Calculated properties

Calculations on the gas-phase dissociative ionization e⁻ + Si(OEt) → Si⁺ + OEt + 2 e⁻ with PBE0-D3(BJ)//ωB97X-D3(BJ) (remark: not checked against measurements; a structure keeps a stray imaginary mode) yield a thermodynamic energy threshold E_thr at 0 K of 12.56 eV.

Calculations on the gas-phase ion-pair dissociation e⁻ + BCl2I → BClI⁺ + Cl⁻ + e⁻ with CCSD(T)//ωB97X-D3(BJ) (remark: not checked against measurements) yield a thermodynamic energy threshold E_thr at 0 K of 8.45 eV.

Calculations on the gas-phase dissociative electron attachment e⁻ + IF6 → IF5⁻ + F with B2GP-PLYP-D3(BJ)//ωB97X-D3(BJ) (remark: not checked against measurements) yield a thermodynamic energy threshold E_thr at 0 K of -1.58 eV.

With r2SCAN-D4//ωB97X-D3(BJ), we obtain for the gas-phase dissociative electron attachment e⁻ + SiMe2 → SiMe⁻ + CH3 (remark: not checked against measurements) a thermodynamic energy threshold E_thr at 0 K of 1.91 eV.

Calculations on the gas-phase DEA reaction SbOCl2 + e⁻ → SbCl2 + O⁻ with CCSD(T)//ωB97X-D3(BJ) (remark: not checked against measurements) yield a thermodynamic energy threshold E_thr at 0 K of 1.56 eV.

Calculations on the gas-phase dissociative ionization e⁻ + CH3CHF → CH3CF + H⁺ + 2 e⁻ (parent molecule: 1-fluoroethyl radical) with B2GP-PLYP-D3(BJ)//ωB97X-D3(BJ) (remark: not checked against measurements) yield a thermodynamic energy threshold E_thr at 0 K of 17.38 eV.

Calculations on the gas-phase electron-impact dissociative ionization e + GeCl(OH)2 → GeCl(OH)⁺ + OH + 2e with r2SCAN-D4//ωB97X-D3(BJ) (remark: not checked against measurements) yield a thermodynamic energy threshold E_thr at 0 K of 12.03 eV.

With PBE0-D3(BJ)//ωB97X-D3(BJ), we obtain for the gas-phase dissociative electron attachment e⁻ + PHMe2 → PMe2 + H⁻ (remark: not checked against measurements) a thermodynamic energy threshold E_thr at 0 K of 2.65 eV.

With r2SCAN-D4//ωB97X-D3(BJ), we obtain for the gas-phase dissociative electron attachment e⁻ + WF5(OSiMe3) → WF5 + OSiMe3⁻ (remark: not checked against measurements) a thermodynamic energy threshold E_thr at 0 K of 2.11 eV.

With B2GP-PLYP-D3(BJ)//ωB97X-D3(BJ), we obtain for the gas-phase dissociative electron attachment e⁻ + ScH(vinyl)2 → Sc(vinyl)2 + H⁻ (remark: not checked against measurements) a thermodynamic energy threshold E_thr at 0 K of 2.67 eV.

With ωB97M-V//ωB97X-D3(BJ), we obtain for the gas-phase dissociative electron attachment e⁻ + Hf(NMe2)2(OMe) → Hf(NMe2)(OMe) + NMe2⁻ (remark: not checked against measurements) a thermodynamic energy threshold E_thr at 0 K of 3.16 eV.

With CCSD(T)//ωB97X-D3(BJ), we obtain for the gas-phase dissociative electron attachment e⁻ + Ru(O)H → RuH⁻ + O (remark: not checked against measurements; some of this molecule's thresholds have a large triples correction) a thermodynamic energy threshold E_thr at 0 K of 4.25 eV.

Calculations on the gas-phase dissociative ionization e⁻ + Mo(NtBu)(NMe2) → Mo(NMe2) + NtBu⁺ (rearranged) + 2 e⁻ with PBE0-D3(BJ)//ωB97X-D3(BJ) (remark: not checked against measurements) yield a thermodynamic energy threshold E_thr at 0 K of 10.48 eV.

Calculations on the gas-phase dissociative electron attachment e⁻ + SbH2Et → SbH2⁻ + C2H5 with B2GP-PLYP-D3(BJ)//ωB97X-D3(BJ) (remark: not checked against measurements) yield a thermodynamic energy threshold E_thr at 0 K of 0.97 eV.

Calculations on the gas-phase EI fragmentation CHF2CHF2 + e⁻ → [CHF2CHF]⁺ + F + 2e⁻ (parent molecule: 1,1,2,2-tetrafluoroethane) with r2SCAN-D4//ωB97X-D3(BJ) yield a thermodynamic energy threshold E_thr at 0 K of 14.32 eV.

With r2SCAN-D4//ωB97X-D3(BJ), we obtain for the gas-phase dissociative electron attachment e⁻ + InMe2I → InMe2 + I⁻ (remark: not checked against measurements) a thermodynamic energy threshold E_thr at 0 K of 0.15 eV.

Calculations on the gas-phase dissociative electron attachment e⁻ + AlH2(NCO) → AlH2⁻ + NCO with CCSD(T)//ωB97X-D3(BJ) (remark: not checked against measurements) yield a thermodynamic energy threshold E_thr at 0 K of 4.25 eV.

With ωB97M-V//ωB97X-D3(BJ), we obtain for the gas-phase dissociative ionization e⁻ + GeMe3(CF3) → GeMe2(CF3)⁺ + CH3 + 2 e⁻ (remark: not checked against measurements) a thermodynamic energy threshold E_thr at 0 K of 10.70 eV.

With r2SCAN-D4//ωB97X-D3(BJ), we obtain for the HOB(OH)B(O)OH + H⁺ + 2e⁻ channel in the electron ionization of gas-phase B2(OH)4 (parent molecule: tetrahydroxydiboron) (remark: not checked against measurements) a thermodynamic energy threshold E_thr at 0 K of 17.79 eV.

With CCSD(T)//ωB97X-D3(BJ), we obtain for the gas-phase dissociative ionization e⁻ + SiMe3(OH) → SiMe3 + OH⁺ + 2 e⁻ (remark: not checked against measurements) a thermodynamic energy threshold E_thr at 0 K of 18.55 eV.

Calculations on the gas-phase ion-pair formation e⁻ + SnH2(thf) → SnH(thf)⁺ + H⁻ + e⁻ (thf: tetrahydrofuran) with CCSD(T)//ωB97X-D3(BJ) (remark: not checked against measurements) yield a thermodynamic energy threshold E_thr at 0 K of 7.78 eV.

Calculations on the gas-phase dissociative ionization e⁻ + AuMe(NH3) → AuMe⁺ + NH3 + 2 e⁻ with CCSD(T)//ωB97X-D3(BJ) (remark: not checked against measurements) yield a thermodynamic energy threshold E_thr at 0 K of 10.72 eV.

With B2GP-PLYP-D3(BJ)//ωB97X-D3(BJ), we obtain for the gas-phase dissociative ionization e⁻ + TiCpCl3 → TiCpCl2⁺ + Cl + 2 e⁻ (remark: not checked against measurements) a thermodynamic energy threshold E_thr at 0 K of 11.33 eV.

With CCSD(T)//ωB97X-D3(BJ), we obtain for the gas-phase electron-impact dissociative ionization e + Sn(NH2)4 → Sn(NH2)3⁺ + NH2 + 2e (remark: not checked against measurements; a structure keeps a stray imaginary mode) a thermodynamic energy threshold E_thr at 0 K of 9.80 eV.

Calculations on the SnH + F⁺ + 2e⁻ channel in the electron ionization of gas-phase SnHF with r2SCAN-D4//ωB97X-D3(BJ) (remark: not checked against measurements) yield a thermodynamic energy threshold E_thr at 0 K of 22.47 eV.

Calculations on the gas-phase EI fragmentation CBr3 + e⁻ → [CBr2]⁺ + Br + 2e⁻ with B2GP-PLYP-D3(BJ)//ωB97X-D3(BJ) (remark: not checked against measurements) yield a thermodynamic energy threshold E_thr at 0 K of 11.01 eV.

With CCSD(T)//ωB97X-D3(BJ), we obtain for the gas-phase EI fragmentation IrF2Cl + e⁻ → [IrFCl]⁺ + F + 2e⁻ (remark: not checked against measurements) a thermodynamic energy threshold E_thr at 0 K of 13.46 eV.

Calculations on the gas-phase ion-pair formation e⁻ + POCl3 → PCl3⁺ + O⁻ + e⁻ with B2GP-PLYP-D3(BJ)//ωB97X-D3(BJ) (remark: not checked against measurements) yield a thermodynamic energy threshold E_thr at 0 K of 13.51 eV.

With r2SCAN-D4//ωB97X-D3(BJ), we obtain for the gas-phase dissociative ionization e⁻ + Ga(OEt)3 → Ga(OEt)2 + OEt⁺ (rearranged) + 2 e⁻ (remark: not checked against measurements) a thermodynamic energy threshold E_thr at 0 K of 9.89 eV.

Calculations on the gas-phase ion-pair formation e⁻ + TaClBr3 → TaClBr2⁺ + Br⁻ + e⁻ with r2SCAN-D4//ωB97X-D3(BJ) (remark: not checked against measurements) yield a thermodynamic energy threshold E_thr at 0 K of 7.80 eV.

With B2GP-PLYP-D3(BJ)//ωB97X-D3(BJ), we obtain for the gas-phase ion-pair dissociation e⁻ + MoBr2(CO) → MoBr(CO)⁺ + Br⁻ + e⁻ (remark: not checked against measurements) a thermodynamic energy threshold E_thr at 0 K of 7.70 eV.

Calculations on the gas-phase dissociative ionization e⁻ + Zr(MeCp)Me(OMe) → ZrMe(OMe) + MeCp⁺ + 2 e⁻ with ωB97M-V//ωB97X-D3(BJ) (remark: not checked against measurements; a ground state's spin is unsure) yield a thermodynamic energy threshold E_thr at 0 K of 12.69 eV.